Computed values

Formula  Symmetry  Case  Theory  Remark  Highest Γ-point phonon frequency [cm^-1]
half-Heusler PdMnSb  F4̄3m, cubic  -  PBE  without LO-TO splitting  183
AlGaIn₂O₆  R3, rhombohedral  -  SevenNet-0 (machine-learned potential)  without LO-TO splitting  625
Ru₂MoNb  P4/mmm, tetragonal  +0.75% equibiaxial strain in (100)  PBEsol  without LO-TO splitting  207
Sn₃ZrS₈  R3̄m, rhombohedral  +0.75% equibiaxial strain in (0001)  PET-OMat-S+D3(BJ) (machine-learned potential)  without LO-TO splitting  320
AlB2-type MgB2  P6/mmm  -  PBE  without LO-TO splitting  689
SrBa₃Te₄  Pm3̄m, cubic  -1% uniaxial deformation along [110]  PBEsol  without LO-TO splitting  113
WTa₂Ge₃  Cmcm, orthorhombic  -  PET-OMat-S (machine-learned potential)  without LO-TO splitting  273
InAgAsCl  P3m1, trigonal  under biaxial strain of +2% in the (0001) plane, other dimensions fixed  PBEsol  without LO-TO splitting  221